We ran HSE06 on a 2D sheet of InSiTe₃ (strained +3% along both in-plane axes) and found that its calculated smallest direct gap is 1.497 eV, its hole mass (harmonic mean over directions) is 0.389 m_e, its energy relative to the unstrained cell is 16.68 meV/atom and its mean in-plane stress, positive in tension is 1.945 N/m.